Simulation summary

GaIn3Sb2As2 in Pmm2 by PBEsol0 (remark: doubtful: it includes the strain energy of another functional's geometry) → energy of mixing from GaIn3As4 and GaIn3Sb4 in the Pmm2 structure 19.71 meV/atom